Computed values

Formula; Symmetry; System; Method; Workfunction [eV]
Sc₅RuPd₄ (110); No. 123; film 4.6 angstroms in thickness; BEEF-vdW; 3.7